tetragonal P42/nmc Hf0.5Zr0.5O2 with Tb substituting 6.25% of the cation sites and charge-compensating vacancies on 1.56% of the O sites, σ = 0, single SQS configuration, Hf15Zr15Tb2O63 / r²SCAN+rVV10 / average dynamical charge of Tb, Born (transverse): 4.03 e / average dynamical charge of Hf, Born (transverse): 5.28 e / average dynamical charge of Zr, Born (transverse): 5.40 e / average dynamical charge of O, Born (transverse): -2.67 e